Compound  Space group  Case  Method  Result
orthorhombic AgCu<sub>2</sub>PS<sub>4</sub>(120)  Pmn2<sub>1</sub>  -  r2SCAN+rVV10  γ<sub>surf</sub> 0.39 J/m^2
Pt7Cu5  C2/m  -  r2SCAN+rVV10  bulk modulus 238 GPa
monoclinic Sc<sub>4</sub>GeTe<sub>3</sub>  C2/m  spin-orbit: if heavy  the Boltzmann equation for a metal (r2SCAN, scaled by Ziman's formula, with PBEsol's spin-orbit correction)  ρ<sub>ph</sub>(77 K) from Ziman's resistivity formula 5.53 μΩ-cm
trigonal Sr<sub>3</sub>Si<sub>6</sub>O<sub>9</sub>N<sub>4</sub>  P3  -  r²SCAN  shear modulus 59 GPa; tensile modulus 145 GPa
švenekite (CaH<sub>4</sub>As<sub>2</sub>O<sub>8</sub>)  -  element: O, site: O2  BSE on r2SCAN  E<sub>CBM</sub> − E<sub>peak</sub> for the first O K-edge XANES peak (BSE) 2.7 eV; O K-edge linear dichroism 6.93 Mb
trigonal YAlTeO<sub>6</sub>  P-31c  -  r2SCAN, from the elastic constants  v<sub>L</sub> (polycrystal) 7.28 km/s; polycrystalline shear wave velocity v<sub>s</sub> 4.04 km/s; Debye characteristic temperature from elastic data 581 K
tetragonal Mg<sub>2</sub>HgZnSe<sub>4</sub>  I-42m  -  Boltzmann equation in r2SCAN+rVV10  r2SCAN BTE coherent share of κ<sub>lat</sub> at 300 K 4.18 %; κ<sub>L</sub>,max/κ<sub>L</sub>,min (r2SCAN+vdW, 300 K) 1.22; lattice thermal conductivity along the least conductive direction at 300 K (dispersion-corrected r2SCAN) 2.04 W/mK; mean phonon Γ/ω (r2SCAN+vdW, 300 K) 2.1 %; direction-averaged lattice contribution to the thermal conductivity at 300 K from Boltzmann transport theory at the r2SCAN level 2.34 W/mK
orthorhombic Ta<sub>2</sub>Pd<sub>3</sub>Se<sub>8</sub>  Pbam  -  r2SCAN+rVV10  ρ<sub>calc</sub> 7.48 g/cm³; formation energy ΔE<sub>cp</sub> relative to the most competing phases -40 meV/atom; crystal binding energy relative to isolated atoms 4.67 eV/atom